{"formula": "clean Mo(110) vs. amorphous SiO2 with 4.1 OH/nm²", "case": "initial uptake of MoO2Br2 after the inhibitor (dimethylamino)trimethylsilane (100 Pa; a layer with a one-molecule gap in each cell wherever it stays), precursor at 10 Pa", "xc": "transition-state theory on rev-vdW-DF2//r2SCAN+rVV10 (no better than guessing on published processes)", "remark": "this method missed its lab check on sticking probabilities; first steps on ideal surfaces, not a film's selectivity; one patch of a glass that a learned potential made; the slab has a lower form; this approach missed its lab check on selectivity; uptake on Mo(110) may be too high", "orders of magnitude by which uptake on Mo(110) is faster than on SiO2 at 250 °C": 8.0}